| crystal | space group | case | functional | remark | result |
|---|---|---|---|---|---|
| orthorhombic BaCdP2Sr | #36 | - | HSE06 hybrid DFT | - | calculated bandgap 1.59 eV |
| monoclinic C5FeSe5 | #15 | - | evGW0@r2SCAN | - | calculated min. direct gap 3.033 eV |
| monoclinic AgAu3Pd4V4 | #5 | +1% biaxial strain in the (001) plane, other dimensions held | DFT (PBEsol) | doubtful | magnetic moment 0.01 μB per atom |
| tetragonal Al8Ga4NiPtY2 | #139 | - | SevenNet-l3i5 (machine-learned potential) | without LO-TO splitting | top zone-centre optical mode 350 cm-1 |